AuCuIn in I4/mmm, (001) surface, 6.8 Å film
functional: PBEsol
surface energy: 0.82 J/m²

triclinic BaSiTe₃ in P-1, #2, (100) slab, t_film = 5.6 Å
functional: r2SCAN
surface energy: 0.11 J/m²

monoclinic ordered In₀.₅Al₀.₅P₀.₂₅Sb₀.₇₅ in Cm, #8, (010) slab, t_film = 10.9 Å
functional: r2SCAN+D3(BJ)-ATM+SOC
remark: doubtful: it includes the strain energy of another functional's geometry
surface energy: 0.66 J/m²

tetragonal dizirconium silicide in I4/mmm, #139, (100) slab, t_film = 5.8 Å
functional: PET-MAD-S 1.6 (machine-learned potential)
surface energy: 1.84 J/m²

tetragonal magnesium lanthanum rhodium silicide (MgLaRhSi₂) in I-4m2, #119, (100) slab, t_film = 8.2 Å
functional: r2SCAN+SOC
remark: doubtful: it includes the strain energy of another functional's geometry
surface energy: 1.41 J/m²

tetragonal Ba₄Mg₅La intermetallic in P4/mmm, #123, (110) slab, t_film = 5.9 Å
functional: SOGGA
remark: doubtful: it includes the strain energy of another functional's geometry
surface energy: 0.53 J/m²

monoclinic Ba₂BiSbO₆ in C2/m, #12, (010) slab, t_film = 12.0 Å
functional: LDA
remark: doubtful: it includes the strain energy of another functional's geometry
surface energy: 1.14 J/m²

monoclinic TiNbAl₆ intermetallic in C2/m, #12, (010) slab, t_film = 9.5 Å
functional: PET-OMat-S (machine-learned potential)
surface energy: 1.81 J/m²

tetragonal Cs₂MoOCl₅ in I4mm, #107, (100) slab, t_film = 14.3 Å
functional: HSE06
surface energy: 0.08 J/m²

zircon-type lutetium vanadate in I4₁/amd, #141, (100) slab, t_film = 10.5 Å
functional: MS-PBEl
remark: doubtful: it includes the strain energy of another functional's geometry
surface energy: 0.49 J/m²

PtBiSe in P213, (001) surface, 9.7 Å film
functional: PET-MAD-S 1.6 (machine-learned potential)
surface energy: 0.51 J/m²

MnNiF6 in R-3, (11-20) surface, 12.4 Å film
functional: r2SCAN+rVV10
remark: doubtful: it includes the strain energy of another functional's geometry
surface energy: 1.29 J/m²

CaP3 in C2/m, (110) surface, 10.6 Å film
functional: PET-OMat-S (machine-learned potential)
surface energy: 0.71 J/m²

AgAl3 in P4/nmm, (100) surface, 10.1 Å film
functional: PBEsol
surface energy: 1.09 J/m²

rhombohedral Ta₃V₃Rh₂ intermetallic in R32, #155, (10-10) slab, t_film = 6.0 Å
functional: MACE-MPA-0 (machine-learned potential)
surface energy: 2.48 J/m²

Fe2C in Pbcm, (010) surface, 9.7 Å film
functional: r2SCAN
surface energy: 2.81 J/m²